Computed values

Ba₂Mg₂Al [C2/m]
functional: DFT-LDA
density of states within about 0.4 eV of the Fermi level: 0.830 states/eV per atom

Zr₂As [I4/mmm], external pressure of 4 GPa
functional: SOGGA11
lowest optical phonon at the zone centre (negative if imaginary): 92.65 cm⁻¹

PtZn₂Si [P6₃/mmc]
functional: HSE06 hybrid DFT
formation energy: -0.4 eV/atom

Ag₂MgSnCl₆ [R3]
functional: DFT (PBEsol)
volume: 24 Å³/atom

Hf₂TiS₃Se₃ [R3]
functional: PBEsol+DMFT
theoretical band gap: 0.4 eV

Zr₆AlGa₂N₃ [C2/m]
functional: DFT (PBEsol)
theoretical band gap: 0.0 eV

Mg₂ZnSSe₂ [Imm2]
functional: HISS+SOC
theoretical band gap: 3.7 eV

sodium peroxide [P4₂/mnm]
functional: r2SCAN meta-GGA
median energy of the optical transitions: 8.773 eV